First-principles data

| compound | space group | theory | vibrational free energy (50 K) [meV/atom] | vibrational free energy (100 K) [meV/atom] | vibrational free energy (200 K) [meV/atom] | vibrational free energy (298 K) [meV/atom] | vibrational free energy (600 K) [meV/atom] | vibrational free energy (1000 K) [meV/atom] |
|---|---|---|---|---|---|---|---|---|
| samarium oxybromide | P4/nmm, No. 129 | r²SCAN+rVV10 | 42 | 38 | 20 | -8 | -133 | -357 |
| HfTeO5 | C2/c | DFT (r2SCAN) | 73 | 72 | 64 | 48 | -33 | -196 |
| SrNi2P4 | Fddd, No. 70 | DFT (r2SCAN) | 45 | 43 | 30 | 7 | -102 | -305 |
| GaAl2P3 | Cc, No. 9 | DFT (r2SCAN) | 54 | 52 | 42 | 23 | -73 | -258 |